{"compound": "GeSi5N8", "space_group": "R-3m", "method": "GFN1-xTB (tight binding)", "V/N [Å3/atom]": 9.2}